Calculated properties

Task: estimate the r2SCAN meta-GGA result for the Al<sub>3</sub>AuSc<sub>2</sub> (10-10) surface (P6<sub>3</sub>/mmc) (thickness t = 13.9 Å).
Answer: ⟨d<sub>NN</sub>⟩ 2.762 Å, vertical distance between the film's topmost and bottommost nuclei 12.74 Å and smallest interatomic separation 2.504 Å

Q: What does vdW-DF3-opt1 give for a neutral silver-on-gold antisite in Sn<sub>2</sub>InAg<sub>7</sub>Au<sub>2</sub> (Amm2) (36-atom supercell, referenced to the pure elements) (remark: doubtful: it includes the strain energy of another functional's geometry)?
A: The E<sub>f</sub> is 0.12 eV.

Q: What does DFT (PBEsol) give for ordered In<sub>0.5</sub>Ga<sub>0.5</sub>F<sub>3</sub> (R-3) (remark: without LO-TO splitting)?
A: The highest optical phonon frequency at Γ is 610 1/cm.

Q: What does DFT (PBEsol) give for GaMn<sub>2</sub>Ge (I4mm)?
A: The lowest zone-center optical phonon frequency (negative if imaginary) is 105.7 1/cm.

Q: What does HSE12 give for the Co<sub>2</sub>YBGe (100) surface (I4mm) (thickness t = 5.6 Å)?
A: The calculated E<sub>g</sub> is 0.00 eV.

Task: estimate the HSE06+D3(BJ) result for a 2D form of ZrCl (P-3m1) (3 monolayers).
Answer: workfunction 4.43 eV

Q: What does optB86b-vdW give for a film with its surfaces parallel to the (010) planes of AlYO<sub>3</sub> (~11 Å thick, indexed on the ordered crystal's axes)?
A: The CBM depth below vacuum is 2.68 eV.

Task: estimate the SCAN+rVV10 result for Cl substituting for Se (site 2 of 6) in HfZr3Se6Te2 (P3m1) (1 in 24).
Answer: near-Fermi-level density of states (DOS, window half-width ≈ 0.4 eV) 0.233 states/eV per atom

Q: What does DFT (PBEsol) give for LaIrGe (P213)?
A: The near-Fermi-level density of states (DOS, window half-width ≈ 0.4 eV) is 0.405 states/eV per atom, the modulus of rigidity (Hill average) is 11.43 GPa, the VRH Young's modulus is 33.18 GPa, the elastic constant C<sub>11</sub> is 121.4 GPa, the elastic constant C<sub>12</sub> is 109.7 GPa and the elastic constant C<sub>44</sub> is 17.89 GPa.

Task: estimate the DFT-LDA result for the GaCuMg<sub>4</sub> (001) surface (C2/c) (thickness t = 9.5 Å) (remark: doubtful: it includes the strain energy of another functional's geometry).
Answer: surface energy 1.11 J/m2

Q: What does MACE-MPA-0 (machine-learned potential) give for Al<sub>2</sub>NiRhLa (P4/nmm)?
A: The elastic constant C<sub>44</sub> is 28.13 GPa, the ν (Hill average) is 0.346, the polycrystalline longitudinal elastic wave velocity v<sub>l</sub> is 4.334 km/s, the speed of sound (shear waves, polycrystal) is 2.104 km/s and the elastic Debye temperature θ<sub>D</sub> is 267.2 K.

Q: What does r2SCAN+D3(BJ) give for substitutional tungsten on the bismuth site (site 1 of 2) in Bi<sub>4</sub>InTe<sub>7</sub> (P-3m1) (25% W-doped)?
A: The near-Fermi-level density of states (DOS, window half-width ≈ 0.4 eV) is 0.419 states/eV per atom.